r²SCAN+rVV10 predicts that an isolated slab with 4 metal-atom layers built from bulk ferroelectric Pca21 ZrO₂ in the (001) orientation (polar axis c, with 1 × (F⁻ added on the positive face and O replaced by F on the negative face) per 27 Å² cell) (remark: not checked against measurements; the k-mesh can miss a band edge) has an electron affinity (from the bulk band edge, polarization's positive face) of 2.39 eV and an electron affinity (from the bulk band edge, polarization's negative face) of 3.52 eV.

r²SCAN+rVV10 predicts that an isolated slab with 2 metal-atom layers built from bulk ferroelectric Pca21 HfO₂ in the (001) orientation (polar axis c, with 1 × (OH⁻ added on the positive face and H⁺ added on the negative face) per 26 Å² cell) (remark: not checked against measurements; sensitive to the arrangement of H; the k-mesh can miss a band edge) has an electron affinity (from the bulk band edge, polarization's positive face) of 2.03 eV and an electron affinity (from the bulk band edge, polarization's negative face) of 1.71 eV.

HSE06 on r²SCAN+rVV10 geometries gives an isolated slab with 6 metal-atom layers built from bulk ferroelectric Pca21 Hf₀.₅Zr₀.₅O₂ in the (001) orientation (polar axis c, Hf and Zr in alternate planes, at +1.5% biaxial strain, with 1 × (OH⁻ added on the positive face and H⁺ added on the negative face) per 27 Å² cell) (remark: not checked against measurements; sensitive to the arrangement of H; the k-mesh can miss a band edge) an electron affinity (from the bulk band edge, polarization's positive face) of 1.92 eV and an electron affinity (from the bulk band edge, polarization's negative face) of 1.51 eV.